Formula; Symmetry; System; Functional; Result
rhombohedral CNbTi; R-3m; -; SG4; electronic density of states near the Fermi level (within about 0.2 eV) 0.639 states/eV per atom
rhombohedral AsGa3InSb3; R3m; under biaxial strain of -3% in the (0001) plane; r2SCAN+D3(BJ)+SOC; electronic density of states near the Fermi level (within about 0.2 eV) 0.031 states/eV per atom
hexagonal Al2FeSi; P63/mmc; -; DFT (LDA); electronic density of states near the Fermi level (within about 0.2 eV) 0.363 states/eV per atom
tetragonal Ni3Sn; I4/mmm; under biaxial strain of -1% in the (110) plane; DFT (PBEsol); "electronic density of states near the Fermi level (within about 0.2 eV) 0.629 states/eV per atom; average band velocity magnitude at E_F 4.041 10⁵ m/s; E_strained − E_unstrained 2.151 meV per atom; mean in-plane stress σ_∥ (positive = tensile) -2.830 GPa"
Ti6O; P-31m; -1% uniaxial strain along [11-20]; HISS; "electronic density of states near the Fermi level (within about 0.2 eV) 0.437 states/eV per atom; E_strained − E_unstrained 1.006 meV per atom; σ (uniaxial, tension positive) -2.292 GPa"
hexagonal Hg3Pt2Sr; P6/mmm; -; WC; electronic density of states near the Fermi level (within about 0.2 eV) 0.410 states/eV per atom
trigonal Al3AsBi3Ga; P3m1; -; r2SCAN+SOC; electronic density of states near the Fermi level (within about 0.2 eV) 0.058 states/eV per atom
cubic CrFe4Pd; F-43m; -; DFT (LDA); "electronic density of states near the Fermi level (within about 0.2 eV) 2.247 states/eV per atom; near-E_F spin polarization 28.58 %; largest single-site spin moment (m_max) 2.101 μB"